orthorhombic AgCuAuSn in #47 by r2SCAN → formation energy per atom 0.1 eV atom⁻¹